the surface reaction CH$_3$CHC_ads → CH$_2$CHC_ads + H_ads on single-crystal Ru(10$\bar{1}$1) was studied in harmonic transition-state theory on optB88-vdW//rev-vdW-DF2 (remark: the same calculation in rev-vdW-DF2 missed its lab check on barriers), where its log10 k$_{fwd}$ (s⁻¹) at 200 °C equals 9.7, its log10 k$_{fwd}$ (s⁻¹) at 300 °C equals 10.2, its log10 k$_{fwd}$ (s⁻¹) at 400 °C equals 10.5 and its lg(k$_{rev}$/s⁻¹) at 300 °C, site-normalised, unit coverages equals 7.1.
Within LDA, tetragonal (P42/nmc) ZrO2 with Ti on 12.5% of the cation sites (clamped to the polar phase's (111) plane at 0% biaxial strain, in its own lowest orientation, one quasi-random Zr28Ti4O64 cell) (remark: not checked against measurements) is found to have an average high-frequency dielectric constant ε$_∞$ of 5.73.
the dissociation of adsorbed Ti(NH$_2$)Cl into adsorbed Ti(NH)Cl and H on the N/Ti-terminated TiN(100) surface was studied in rev-vdW-DF2 (remark: the barrier may be too low, as DFT didn't follow the whole path), where its breaking N-H bond distance at the TS equals 1.42 Å, its imaginary frequency of the transition state (magnitude, rigid slab) equals 1223 cm-1, its net atomic Bader charges summed over the adsorbate in the transition state equals -0.27 e and its ΔE$_{ZPE}$‡ for the forward reaction equals -0.15 eV.
Within r²SCAN, co-substituted antipolar Pbca-Hf$_{0.5}$Zr$_{0.5}$O$_2$ with La at a cation fraction of 6.25% and F at an anion fraction of 3.12% (cell and ions relaxed to zero stress, single Hf$_{15}$Zr$_{15}$La$_2$O$_{62}$F$_2$ SQS cell) (remark: not checked against measurements) is found to have a shortest edge length of the pseudo-cubic unit cell of 5.076 Å, a median of the three pseudocubic lattice parameters of 5.132 Å and a longest edge of the pseudocubic cell of 5.275 Å.